{"compound": "Al1 Sb3 Ti2", "space_group": "P-4m2", "method": "DFT-PBEsol", "basal-plane ρλ [10⁻¹⁶ Ω m²]": 14.82, "bulk resistivity × MFP, c direction [10⁻¹⁶ Ω m²]": 88.88, "ν_H": 0.203, "speed of sound (longitudinal, polycrystalline) [km s⁻¹]": 5.433, "aggregate shear-wave velocity V_S [km s⁻¹]": 3.315, "θ_D from the mean sound velocity [K]": 402.8}
{"compound": "Ba1 O6 Pt1 W1", "space_group": "P312", "method": "r2SCAN+D3(BJ)", "reciprocal of the direction-averaged inverse hole effective mass [m0]": 1.395}
{"compound": "Ba1 Cu2 N1 Si2", "space_group": "I4/mmm", "method": "DFT-r2SCAN", "heat of formation [eV per atom]": -0.5}
{"compound": "ZnSnS3", "space_group": "R-3", "method": "DFT-r2SCAN", "volume per atom [Å³ per atom]": 22}